Calculated properties

r2SCAN with spin–orbit coupling gives InBrF$_{2}$ [C2/m, no. 12] a valence-band spin splitting of 0.00 meV, a VB spin-splitting coefficient α of 0.00 eV Å, an energy separation of the spin-split conduction bands of 0.00 meV and a spin-splitting strength α in the conduction band of 0.00 eV Å.

r2SCAN meta-GGA gives the 193Ir Mössbauer effect in Ir$_{2}$AuIn$_{4}$ [R$\bar{3}$m, no. 166] an Ir IS vs. Ir metal of 0.21 mm/s.

r2SCAN meta-GGA gives Zr$_{6}$MnRu$_{5}$ [Immm, no. 71] a L* value of 78, an a* of 0.00, a b* coordinate in CIELAB colour space of 2 and a chroma (C*$_{ab}$) of 2.

r2SCAN meta-GGA predicts that Y$_{4}$PdPS$_{2}$ [P2/m, no. 10] has a real part of the relative permittivity at 633 nm of 5.7 and an imaginary permittivity ε″ at 633 nm of 6.0.

HSE06 hybrid DFT gives CsCd(CO$_{3}$)$_{2}$ [C2/c, no. 15] a calculated VBM–CBM gap of 0.00 eV.

r2SCAN+rVV10 predicts that Y2AgSe [R-3m] has an average volume per atom of 25.0 Å³/atom.

r2SCAN meta-GGA gives RhPdGe$_{2}$ [P2$_{1}$/m, no. 11] a 4p-projected electron count per Ge site in the occupied bands of 2.6 and a DOS-weighted average of E − E$_{F}$ over occupied Ge 4p states of -3.81 eV.

r2SCAN+rVV10 gives K$_{2}$Na$_{2}$HgAs$_{2}$ [R$\bar{3}$m, no. 166] an E$_{hull}$ of 28 meV/atom, a cohesive energy (E$_{coh}$) of 2.06 eV/atom, a crystal density of 3.44 g/cm³ and a ΔH$_{f}$ (incl. SOC) of -0.505 eV/atom.

r2SCAN+rVV10 predicts that Sn$_{2}$Se$_{2}$S [Cmc2$_{1}$, no. 36] has a calculated VBM–CBM gap of 0.00 eV.

r2SCAN meta-GGA predicts that Ba3MgGe2O8 [P-3m1] has an energy separation ΔE to the next valence band of 0.02 eV.

r2SCAN with spin–orbit coupling gives NbVRu$_{2}$Sb$_{2}$ [Pm, no. 6] a valence-band spin splitting of 0.00 meV and an energy separation of the spin-split conduction bands of 0.00 meV.

r2SCAN meta-GGA gives Ru$_{2}$HfIn [Fm$\bar{3}$m, no. 225] a mean atoms-in-molecules (AIM) charge on Ru of -1.01 e, a mean atoms-in-molecules (AIM) charge on Hf of 1.62 e and a mean atoms-in-molecules (AIM) charge on In of 0.40 e.